Calculated properties

With HSE06@PBE, we obtain for a sheet of Tl2ClI (Amm2) (2 layers) a calculated energy band gap of 2.22 eV.
Measurements on bulk SnSe (orthorhombic distorted rocksalt) find a band gap of 0.9 eV. With PBEsol, we obtain for rocksalt SnSe (001) (6.0-Å-thick slab) a calculated energy band gap of 0.86 eV.
When bulk HfSiO4 (amorphous) is measured, the band gap is 6.0 eV. With HSE06@PBE, we obtain for the (110) surface of HfSiO4 (I41/amd) (9.4 Å film) a calculated energy band gap of 6.20 eV.
With PBE, we obtain for orthorhombic Zn4CdSTe4 (100) (Imm2, orthorhombic) (4.3-Å-thick slab) a calculated energy band gap of 2.29 eV.
Calculations on a two-dimensional structure of tetragonal SnBaF4 (P4/nmm, tetragonal) (1-layer slab) with HSE06@PBE yield a calculated energy band gap of 5.16 eV.
With HSE03, we obtain for Al3SbP2 (Cc) a calculated energy band gap of 1.70 eV.
Calculations on tetragonal ordered Sr0.2Ca0.8 (I4/m, tetragonal) with PBEsol yield a calculated energy band gap of 0.00 eV.
When bulk CaSe (NaCl type, Fm-3m) is measured, the band gap is 3.85 eV (single crystal, 2 K, indirect, X conduction band to Gamma valence band). With PBE0@PBE, we obtain for B1 CaSe (110) (10.4-Å-thick slab) a calculated energy band gap of 3.52 eV.